| compound | symmetry | system | theory | result |
|---|---|---|---|---|
| AuAg3(010) surface | C2/m | 5.7 Å thick film | DFT-LDA | average DOS within approximately ±0.2 eV of the Fermi level 0.324 states/eV per atom |
| Sc3PtNi2 | P4/mmm | - | r2SCAN+rVV10 | average DOS within approximately ±0.4 eV of the Fermi level 0.611 states/eV per atom |
| KMoPO5Cl | P4/nmm | Si_P center, 1 of 4 replaced | r²SCAN | a-axis lattice constant 6.452 Å; c 7.343 Å; mean dopant-site bond length (CN = 4) 1.622 Å; ΔV_atom/V_atom -0.105 % |
| V2MoCo | Fm-3m | Ti_V center, 1 of 16 replaced | r²SCAN | average DOS within approximately ±0.4 eV of the Fermi level 0.756 states/eV per atom; spin polarisation of the electronic states near the Fermi level 41.16 %; max. atomic spin moment m_s 1.390 μ_B |